Computed values

- Ga3NPSb (P3m1), (11-20) surface, 7.5 Å film: DFT-LDA ionization energy 5.0 eV
- orthorhombic Pd7SnGe2 (Fmmm, no. 69), platinum replacing palladium (11-fold site), 1-in-21 replacement: SOGGA density of states N(E) averaged over approximately EF ± 0.4 eV 0.322 states/eV per atom
- orthorhombic Ba2AuSe (Cmcm, no. 63), iodine replacing selenium, 1-in-8 replacement: DFT (PBEsol) density of states N(E) averaged over approximately EF ± 0.4 eV 0.608 states/eV per atom
- monoclinic Ga7AlP2Sb6 (Cm, no. 8), germanium replacing gallium (site 4 of 7), 1-in-21 replacement: r2SCAN meta-GGA length of lattice vector a 7.352 Å, cell parameter along the b axis 4.244 Å, cell parameter along the c axis 27.59 Å, average distance from the dopant site to its 4 nearest neighbors 2.558 Å, relative change in mean atomic volume 0.376 %